DFT results

rev-vdW-DF2 gives the Rh(CF3C(O)CC(CF3)O) surface species on the (111) facet of Rh a longest carbon-fluorine bond length in the adsorbate of 1.37 Å.